First-principles data

r2SCAN gives Th2TaVN6 (P21/c) a nearest neighbours (V–N) of 1.97 Å, a nearest neighbours (Ta–N) of 2.06 Å and a nearest neighbours (Th–N) of 2.40 Å. r2SCAN gives BaSrPb2O6 (Pmc21) a nearest neighbours (Pb–O) of 2.16 Å, a nearest neighbours (Sr–O) of 2.53 Å and a nearest neighbours (Ba–O) of 2.64 Å. r2SCAN+rVV10 predicts that NiSc6Br10 (P-1) has a nearest neighbours (Ni–Sc) of 2.43 Å and a nearest neighbours (Sc–Br) of 2.63 Å. r2SCAN+rVV10 gives monoclinic C13H15NO3 (Cc) a nearest neighbours (C–H) of 1.08 Å, a nearest neighbours (C–O) of 1.21 Å, a nearest neighbours (C–N) of 1.38 Å and a nearest neighbours (C–C) of 1.39 Å. r2SCAN predicts that tetragonal Hf2MoSi2 (P4/mbm) has a nearest neighbours (Si–Si) of 2.40 Å, a nearest neighbours (Mo–Si) of 2.62 Å and a nearest neighbours (Hf–Si) of 2.64 Å. r2SCAN gives tetragonal InIr4Si3Y2 (P-4m2) a nearest neighbours (Ir–Si) of 2.32 Å, a nearest neighbours (Ir–In) of 2.59 Å and a nearest neighbours (Y–Ir) of 3.11 Å. r2SCAN gives rhombohedral AgAuBa6Pt2 (R3) a nearest neighbours (Ba–Pt) of 3.15 Å, a nearest neighbours (Ba–Au) of 3.30 Å and a nearest neighbours (Ba–Ag) of 3.36 Å. r2SCAN predicts that orthorhombic AgBaPtSr (Amm2) has a nearest neighbours (Pt–Ag) of 2.87 Å, a nearest neighbours (Sr–Ag) of 3.22 Å and a nearest neighbours (Ba–Pt) of 3.29 Å. r2SCAN gives tetragonal CrNi2Pt9 (P4/mmm) a nearest neighbours (Ni–Pt) of 2.72 Å, a nearest neighbours (Pt–Pt) of 2.72 Å and a nearest neighbours (Cr–Pt) of 2.74 Å. r2SCAN predicts that monoclinic Mg2N4NbTi (P2/m) has a nearest neighbours (Ti–N) of 2.11 Å, a nearest neighbours (Nb–N) of 2.12 Å and a nearest neighbours (Mg–N) of 2.19 Å. r2SCAN gives orthorhombic AgF5Pd (Immm) a nearest neighbours (Pd–F) of 1.94 Å and a nearest neighbours (Ag–F) of 2.11 Å. r2SCAN gives tetragonal InNi4Si3Y2 (P-4m2) a nearest neighbours (Ni–Si) of 2.25 Å, a nearest neighbours (Ni–In) of 2.48 Å and a nearest neighbours (Y–Ni) of 3.04 Å.